Calculated properties

a substitutional O impurity (As or P site) at the In<sub>0.5</sub>Ga<sub>0.5</sub>As/InP(001) interface (1.43×10¹⁴ cm⁻²) was studied in r²SCAN, where its segregation energy (from the interior of InP) equals -0.03 eV, its segregation energy (from the interior of In0.5Ga0.5As) equals -0.25 eV and its partition energy (inside In0.5Ga0.5As less inside InP) equals 0.23 eV.
Fe_Al, Fe_Ga or Fe_In at the In<sub>0.5</sub>Al<sub>0.5</sub>As/In<sub>0.5</sub>Ga<sub>0.5</sub>As(001) interface (1.44×10¹⁴ cm⁻²) was studied in HSE, where its segregation energy (from the interior of In0.5Ga0.5As) equals 0.01 eV, its segregation energy (from the interior of In0.5Al0.5As) equals -0.05 eV, its partition energy (inside In0.5Al0.5As less inside In0.5Ga0.5As) equals 0.05 eV and its shift of the band offsets (In0.5Al0.5As less In0.5Ga0.5As) equals 0.00 eV.
interstitial H at the SiO<sub>2</sub>/Si(001) interface, rough model (0.84×10¹⁴ cm⁻²) was studied in r²SCAN (remark: another sort of site lies lower; an idealized interface; this method failed its lab check), where its segregation energy (from the interior of Si) equals -0.69 eV and its potential step from the dopant (rise of SiO2's bands against Si's) equals -0.01 eV.
interstitial K at the SiO<sub>2</sub>/Si(001) interface, rough model (1.69×10¹⁴ cm⁻²) was studied in r²SCAN (remark: a nearly equal site gives another shift; a lone dopant may differ; an idealized interface; this method failed its lab check), where its segregation energy (from the interior of Si) equals -4.77 eV.
Within r²SCAN, the Ge/Si<sub>0.25</sub>Ge<sub>0.75</sub>(001) heterojunction with Na incorporated interstitially at the interface (1.59×10¹⁴ cm⁻²) (remark: the alloy is an ordered stand-in) is found to have a segregation energy (from the interior of Si0.25Ge0.75) of 0.02 eV, a segregation energy (from the interior of Ge) of -0.04 eV and a partition energy (inside Ge less inside Si0.25Ge0.75) of 0.06 eV.
Ge→P substitution at the PtGe<sub>2</sub>(100)/Ge(001) junction interface (1.55×10¹⁴ cm⁻²) was studied in r²SCAN (remark: the contact is strongly strained; the reference site may not be converged; a lone dopant may differ; an idealized interface; this method failed its lab check), where its segregation energy (from the interior of Ge) equals -1.16 eV, its segregation energy (from the interior of PtGe2) equals -0.22 eV and its partition energy (inside PtGe2 less inside Ge) equals -0.93 eV.
La in place of Ni at the interface of NiSi0.5Ge0.5(010) on Si0.5Ge0.5(001) (1.62×10¹⁴ per cm²) was studied in r²SCAN (remark: another sort of site lies lower; a nearly equal site gives another shift; an idealized interface; this method failed its lab check), where its segregation energy (from the interior of NiSi0.5Ge0.5) equals -2.21 eV and its shift of the electron barrier (doped less clean) equals 0.01 eV.
interfacial Ga_Si in the graded model of SiO<sub>2</sub> on Si(110) (0.8×10¹⁴ cm⁻²) was studied in r²SCAN (remark: an idealized interface; this method failed its lab check), where its segregation energy (from the interior of Si) equals -0.12 eV.
Within r²SCAN, O_i at the CoSi<sub>2</sub>(001)/Si(001) interface, half plane of Co (1.69×10¹⁴ cm⁻²) (remark: the contact is strongly strained; an idealized interface; this method failed its lab check) is found to have a segregation energy (from the interior of Si) of -0.49 eV, a segregation energy (from the interior of CoSi2) of -1.74 eV and a partition energy (inside CoSi2 less inside Si) of 1.25 eV.
P substituting for Si at the β-Si<sub>3</sub>N<sub>4</sub>/Si(111) interface (1.95×10¹⁴ cm⁻²) was studied in r²SCAN (remark: another sort of site lies lower; a nearly equal site gives another shift; an idealized interface; this method failed its lab check), where its segregation energy (from the interior of Si) equals -0.19 eV and its potential step from the dopant (rise of Si3N4's bands against Si's) equals 0.05 eV.
GaAs on Ge(001) with Al incorporated on Ge sites at the interface (1.55×10¹⁴ cm⁻²) was studied in r²SCAN, where its segregation energy (from the interior of Ge) equals -0.70 eV.
Within r²SCAN, substitutional P on the Sb site at the InAs/GaSb(001) interface (1.33×10¹⁴ cm⁻²) is found to have a segregation energy (from the interior of GaSb) of -0.12 eV and a shift of the band offsets (InAs less GaSb) of 0.02 eV.